DFT results

With r²SCAN, we obtain for a P-on-O substitution (3-fold site) in cotunnite HfO2 (Pnma) (1 of 16 replaced) a net spin moment of the cell of 1 μB and a largest spin moment on one atom of 0.434 μB.

Calculations on a neutral Ag-on-Al antisite defect in Ag2AlBaSe4 (I222) (periodic cell with 32 atoms) with SCAN+rVV10 yield a density of states within about 0.4 eV of the Fermi level of 0.391 states/eV per atom.

Calculations on a neutral missing Cu atom (site 4 of 4) in Cu5NiPt2 (Pmmm) (periodic cell with 32 atoms) with r²SCAN yield a mean outward shift of the defect site's first shell of neighbours of -0.023 Å and a largest shift of a host atom of 0.030 Å.

With HSE06, we obtain for the (110) surface of Y4HfN5 (I4/m) (5.3 Å film) a density of states within about 0.2 eV of the Fermi level of 0.230 states/eV per atom.

With LDA, we obtain for an In-on-Si substitution (next to 1 Si and 3 Sn) in GeSi2Sn (R-3m) (1 of 16 replaced) a density of states within about 0.4 eV of the Fermi level of 0.109 states/eV per atom.

With HSE06, we obtain for the (0 0 1) facet of CaGe2Pd4 (P42/mnm) (slab thickness = 5.8 Å) (remark: doubtful: it includes the strain energy of another functional's geometry) a surface energy of 1.25 J/m2.

With PET-OMat-S (machine-learned potential), we obtain for HgIr2Mo (P4/mmm) a shear modulus (Hill average) of 75.81 GPa, a Young's modulus (Hill average) of 202.5 GPa, an elastic constant C11 of 362.8 GPa, an elastic constant C12 of 114.0 GPa, an elastic constant C13 of 155.8 GPa and an elastic constant C33 of 275.8 GPa.

With r²SCAN, we obtain for an Al-on-Ge substitution (site 2 of 6) in Ge6SiSn3 (Cm) (1 of 18 replaced) a substitution energy of 0.10 eV.